DFT results

1. aqueous-phase intermediate of the oxidation of GeH2(SiH3)-SiH3, a SiGe cluster model, at its Ge-Si bond by H2O2, 4 further explicit waters, etchant at 1 mol/L, multistep oxidation; at this point: with the bond whole: ωB97M-V/SMD//B3LYP-D4 Wiberg bond index (WBI) for the Ge-Si bond to the departing group 0.96, intrinsic atomic orbital (IAO) charge on the Ge center 0.02 e, intrinsic atomic orbital (IAO) charge of the departing silicon 0.53 e